At the HSE06-D3(BJ)//r²SCAN+rVV10 level, the etch step (*O)3SiF + H2O(g) → (*O)2SiF(OH) + *OH (H2O breaking the Si-O back bond; biaxially strained by -4%) on single-silanol-terminated (101) surface of α-cristobalite SiO2 with a hydroxyl density of 4.9 nm⁻² (simulation cell of 1.50 nm²) shows a computed gap of the thin slab with its surface states (before the step) of 7.91 eV, a highest occupied level of the slab (before the step, relative to vacuum) of -9.23 eV, a lowest unoccupied level of the slab (before the step, relative to vacuum) of -1.33 eV, a computed gap of the thin slab with its surface states (at the transition state) of 7.81 eV and a computed gap of the thin slab with its surface states (with the products adsorbed) of 8.02 eV.